Within PET-OMAD-S (machine-learned potential), Ga3Al2N2P3 (Cm) is found to have a volume per atom of 15.9 Å³ per atom.
A neutral N vacancy in Ni6In2N (Fm-3m) (36-atom cell, from the pure elements) was studied in r2SCAN+rVV10, where its formation energy equals 0.78 eV.
Within r2SCAN+rVV10, a neutral Mo-site vacancy (VMo) (site 2 of 3) in NbMo3SSe7 (P3m1) (calculated in a cell of 36 atoms) is found to have a mean outward NN displacement Δr around the defect of 0.100 angstrom and a maximum host-atom displacement of 0.262 angstrom.
Hf3Rh2PdGaAl2 (Amm2) was studied in PET-MAD-S 1.6 (machine-learned potential), where its bulk modulus B equals 153 GPa.
Within AM05, a neutral Te vacancy (next to 3 Pd and 1 Ta) in a sheet of TaPdNiTe3 (36-atom cell) is found to have a mean density of states in a window of roughly ±0.4 eV centred on EF of 0.426 states/eV per atom.
Within MACE-MPA-0 (machine-learned potential), NbNi4Al5 (P4/mmm) is found to have a second-order elastic constant C44 of 124.0 GPa, a ν_VRH of 0.305, a longitudinal acoustic velocity (polycrystalline average) of 6.799 km s⁻¹, a polycrystalline shear wave velocity of 3.602 km s⁻¹ and a Debye temperature from elastic constants of 511.1 K.
The (311) surface of Li2O (Fm-3m) (d_slab = 13.8 Å) was studied in HSE06, where its calculated electronic band gap equals 3.95 eV. Experimentally, bulk Li2O (Fm-3m) has a band gap of 8.0 eV (single crystal).
InGaSe3 (Cc) was studied in r²SCAN, where its calculated largest spacing between adjacent energy levels near the Fermi level equals 1.309 eV and its calculated energy gap between occupied and unoccupied states equals 1.309 eV.